DFT results

HSE06 ΔSCF on r²SCAN+rVV10 geometries run on monoclinic HfO2(001) hydroxylated to 7.6 bridged OH groups/nm², Br atom (bonded to Hf of the surface; accepting 3 H bonds from O) of reacted HBr (split into Br (on Hf) and H (on O)), adsorbed at a surface density of 0.95 × 10¹⁴ per cm² (remark: not checked against measurements; other products may be lower) finished: Br 3d5/2 XPS chemical shift referenced to the Br atom bonded to H in the free HBr molecule = -3.84 eV
HSE06 ΔSCF on r²SCAN+rVV10 geometries run on β-Si3N4(0001) with 6.0 Si-H and 6.0 NH per nm², Br atom (no bond to the surface; accepting 3 H bonds from N) of reacted HBr (split into Br (with no bond to the surface) and H (on N)), adsorbed at a surface density of 0.67 × 10¹⁴ per cm² (remark: not checked against measurements; other products may be lower) finished: Br 3d5/2 XPS chemical shift referenced to the Br atom bonded to H in the free HBr molecule = -5.95 eV
r²SCAN ΔSCF on r²SCAN+rVV10 geometries run on bare Mo(110), Br atom (in BrSi; bonded to Si) of reacted SiBr4 (split into BrSi (on Mo) and 3 × Br (on Mo)), coverage 0.89 per nm² (remark: not checked against measurements; other products may be lower; a charge-transfer final state, so the main line may lie higher) finished: Br 3d5/2 binding energy shift relative to Br bonded to Si in gas-phase SiBr4 (work function of the adsorbate-free surface added) = -2.93 eV, electronic relaxation part of the work-function-corrected bromine 3d5/2 XPS shift vs. Br attached to Si in SiBr4 vapour (Φ of the adsorbate-free surface added) = -2.31 eV
r²SCAN ΔSCF on r²SCAN+rVV10 geometries run on (2×2)-O_fcc/Ir(111) at θ_O = 0.25, Br atom (bonded to 3 Ir of the surface) of reacted TiBr4 (split into Br3Ti (on Ir and O) and Br (on Ir)), adsorbed at a surface density of 0.98 × 10¹⁴ per cm² (remark: not checked against measurements; other products may be lower) finished: Br 3d5/2 binding energy shift relative to Br bonded to Ti in gas-phase TiBr4 (work function of the adsorbate-free surface added) = -1.37 eV, Br 3d5/2 BE shift, initial-state part (adsorbate-free surface WF added, reference: Br bonded to Ti in gas-phase TiBr4) = 1.55 eV, electronic relaxation part of the work-function-corrected bromine 3d5/2 XPS shift vs. Br attached to Ti in TiBr4 vapour (Φ of the adsorbate-free surface added) = -2.92 eV
PBEsol ΔSCF on r²SCAN+rVV10 geometries run on clean (1-102) face of Al2O3 in the alpha phase, Br atom (bonded to Al of the surface; accepting an H bond from O) of reacted HBr (split into Br (on Al) and H (on O)), adsorbed at a surface density of 0.82 × 10¹⁴ per cm² (remark: not checked against measurements; other products may be lower) finished: Br 3d5/2 XPS chemical shift referenced to the Br atom bonded to H in the free HBr molecule = -3.46 eV